Compound & Symmetry & System & Functional & Remark & Result & expt. \\
\hline
InHCl & Immm, orthorhombic & at the lattice parameters of InHBr & r2SCAN meta-GGA & doubtful: it relaxed to a cell whose proportions differ from the given one's by over 8% & minimum optical phonon frequency ω$_{min}$ at the Γ point (imaginary modes negative) -101.8 1/cm; mean clamped-ion dielectric constant 3.160; mean long-wavelength refractive index 1.778 & - \\
Ag$_{2}$PdS$_{2}$ (silver palladium sulfide) & Cmc2$_{1}$, orthorhombic & at the lattice parameters of Na$_{2}$PdS$_{2}$ & SevenNet-l3i5 (machine-learned potential) & without LO-TO splitting & highest phonon wavenumber at q = 0 (without LO–TO splitting) 304 1/cm & - \\
Mg$_{3}$Hg$_{2}$ZnS$_{6}$ (magnesium mercury zinc sulfide) & P3m1, trigonal & - & MS0 & - & formation energy per atom -1.0 eV/atom & - \\
LaY$_{2}$Cu$_{3}$O$_{6}$ (lanthanum yttrium copper oxide) & C2/m, monoclinic & - & GGA-PBEsol & - & formation energy per atom -2.4 eV/atom & - \\
La3Y3Li3Mg2Al & Imm2 & - & HSEsol & - & volume 28 Å^3/atom & - \\
CaMgSi$_{2}$Al & I$\bar{4}$m2, tetragonal & - & r2SCAN meta-GGA & - & c-axis resistivity scaling figure of merit (ρ$_{0λ}$) 9.084 10⁻¹⁶ Ω m² & - \\
intermetallic CdYZn$_{4}$ & P6/mmm, hexagonal & - & r2SCAN meta-GGA & - & calculated VBM–CBM gap 0.0 eV & - \\
PdSnTe$_{2}$ (palladium tin telluride) & R$\bar{3}$m, rhombohedral & - & PET-OMAD-S (machine-learned potential) & - & Hill shear modulus 26.90 GPa; Young's modulus E in the Hill approximation 71.21 GPa; elastic tensor component C$_{11}$ 104.6 GPa; elastic tensor component C$_{12}$ 40.02 GPa; elastic tensor component C$_{13}$ 58.45 GPa; elastic tensor component C$_{33}$ 82.65 GPa & - \\
La$_{3}$Bi$_{2}$Te (lanthanum bismuth telluride) & Immm, orthorhombic & - & HSE06 hybrid DFT & - & formation energy per atom -1.5 eV/atom & - \\
Cr$_{7}$Ge (chromium germanide) & Pm$\bar{3}$, cubic & - & HISS & - & volume 11 Å^3/atom & - \\
Cd$_{2}$MgHg$_{2}$ZnS$_{6}$ & Cm, monoclinic & - & r2SCAN meta-GGA & - & shortest bond length from Hg to its first coordination sphere 2.529 Å; maximum distance from Hg to its first-shell neighbors 2.585 Å & - \\
Y$_{3}$AuAl$_{3}$Si$_{2}$ (yttrium gold aluminum silicide) & P$\bar{6}$2m, hexagonal & - & HSE06 hybrid DFT & - & elastic tensor component C$_{33}$ 186.0 GPa; elastic tensor component C$_{44}$ 83.14 GPa; VRH Poisson's ratio 0.253; v$_{L}$ (polycrystal) 5.441 km s⁻¹; transverse wave speed c$_{T}$ in a polycrystalline solid 3.128 km s⁻¹; Debye characteristic temperature from elastic data 382.9 K & - \\
Se & C2221 & - & r2SCAN meta-GGA & - & calculated VBM–CBM gap 1.5 eV & Se (gray, helical chains, P3121): band gap = 1.84 eV \\
Ti$_{3}$Ru$_{3}$Ir$_{2}$RhAl$_{3}$ & Imm2, orthorhombic & - & optB88-vdW & doubtful: the gap is so narrow that the bands may be crossed or inverted & calculated VBM–CBM gap 0.1 eV & - \\
intermetallic Hf$_{2}$NiAg & Fm$\bar{3}$m, cubic & - & r2SCAN meta-GGA & - & average DOS within approximately ±0.2 eV of the Fermi level 1.107 states/eV per atom; Fermi velocity averaged over the Fermi surface 3.472 10⁵ m/s & - \\
In$_{4}$Ga$_{2}$P$_{5}$As & P3m1, trigonal & - & r2SCAN meta-GGA & - & lattice parameter along the a axis 4.092 Å; length of lattice vector c 20.15 Å; volumetric mass density 4.709 g/cm^3; avg. NN distance r$_{NN}$ 2.477 Å & - \\